Within DFT-PBEsol, InSbSTe2 in R3m is found to have a formation energy of -0.1 eV atom⁻¹. TaAu7 in Im-3m, cubic was studied in revPBE, where its formation energy equals 0.2 eV atom⁻¹. Within PBE+D3(BJ), SbGa3P4 in R3m is found to have a formation energy of -0.2 eV atom⁻¹. Within PET-OMat-S (machine-learned potential), TaMoS3Te in P3m1, trigonal (remark: doubtful: it includes the strain energy of another functional's geometry) is found to have a formation energy of -0.8 eV atom⁻¹. Within r²SCAN+rVV10, a sheet of LiAlCl4 (remark: doubtful: it includes the strain energy of another functional's geometry) is found to have a formation energy of -1.9 eV atom⁻¹. Ta3VS10 in P-4, tetragonal was studied in DFT-PBE (remark: doubtful: it relaxed to a cell whose proportions differ from the given one's by over 8%), where its formation energy equals -0.7 eV atom⁻¹. MgCd2ZnS4 in P3m1, trigonal was studied in revPBE (remark: doubtful: it includes the strain energy of another functional's geometry), where its formation energy equals -0.8 eV atom⁻¹. Within DFT-PBEsol, CoAuSn8 in C222, orthorhombic is found to have a formation energy of -0.1 eV atom⁻¹. CO2 in P3121, trigonal was studied in DFT-PBEsol, where its formation energy equals -0.9 eV atom⁻¹. PtAgRu3 in R3m, rhombohedral was studied in DFT (LDA), where its formation energy equals 0.2 eV atom⁻¹. MoTiCr2N4 in P2/m was studied in MACE-MPA-0 (machine-learned potential), where its formation energy equals -0.7 eV atom⁻¹. TaW2MoSe8 in Pmm2 was studied in r²SCAN+rVV10 (remark: doubtful: it includes the strain energy of another functional's geometry), where its formation energy equals -0.7 eV atom⁻¹. Mg4Zn3O7 in C2/m, monoclinic (C2/m-type order, 43% pairs of dissimilar atoms) was studied in DFT-PBEsol, where its formation energy equals -2.2 eV atom⁻¹. W2Co3Ni3 in Pmmm, orthorhombic was studied in PET-OMat-S (machine-learned potential), where its formation energy equals 0.0 eV atom⁻¹. Tm3Ni2Zn in Fd-3m, cubic was studied in DFT-PBE, where its formation energy equals -0.3 eV atom⁻¹. Zn4P2S in P4/mmm was studied in PET-MAD-S 1.6 (machine-learned potential), where its formation energy equals -0.1 eV atom⁻¹. Within DFT (LDA), SiGeO4 in Cmmm (remark: doubtful: it includes the strain energy of another functional's geometry) is found to have a formation energy of -2.7 eV atom⁻¹. Within WC, Ti3CuAl2 in P2/m (remark: doubtful: it includes the strain energy of another functional's geometry) is found to have a formation energy of -0.3 eV atom⁻¹. Within vdW-DF-cx, NiAuSn8 in C222, orthorhombic is found to have a formation energy of -0.1 eV atom⁻¹. NbCoB in P-62m, hexagonal was studied in DFT-PBE, where its formation energy equals -0.5 eV atom⁻¹. BaAg2Pb in R-3m was studied in PET-OMat-S (machine-learned potential), where its formation energy equals -0.2 eV atom⁻¹. V3Pb in P63/mmc, hexagonal was studied in rSCAN (remark: doubtful: it includes the strain energy of another functional's geometry), where its formation energy equals 0.2 eV atom⁻¹. Within PBE+rVV10L, Bi2SbSe3 in P3m1, trigonal is found to have a formation energy of -0.3 eV atom⁻¹. Within PET-OMat-S (machine-learned potential), tetragonal Mn3Ga is found to have a formation energy of -0.1 eV atom⁻¹.